First-principles data

When a substitutional mercury impurity at the zinc site (Hg$_{Zn}$) in La$_{2}$Ir$_{4}$ZnGe$_{3}$ [P$\bar{4}$m2] (substituted fraction x = 1/4) is calculated with r2SCAN+SOC, the density of states within about 0.4 eV of the Fermi level is 0.501 states/eV per atom.